Simulation summary

When the reaction Ir(MeCp)(cod)* → Ir(cod)* + (MeCp)* on Ir(111) precovered with 5.6 CO per nm² (1.61 nm² cell, cod: 1,5-cyclooctadiene) is calculated with optB88-vdW//rev-vdW-DF2 (remark: the same calculation in rev-vdW-DF2 missed its lab check on clean surfaces' barriers; DFT didn't follow the whole path), the forward activation barrier from the adsorbed reactant is 1.20 eV and the transition-state energy referenced to the vapour-phase reactant is -0.16 eV. We ran rev-vdW-DF2 on the reaction CH3CH2I* → CH2CH2I* + H* on Mo(110) precovered with 5.3 Br per nm² (1.12 nm² cell) (remark: this method missed its lab check on clean surfaces' barriers; the layer rearranges into a higher form than its reference, and a lower one may exist; the saddle is mainly another motion than the bond's breaking; further bonds break past the saddle) and found that its forward activation barrier from the adsorbed reactant is 0.32 eV.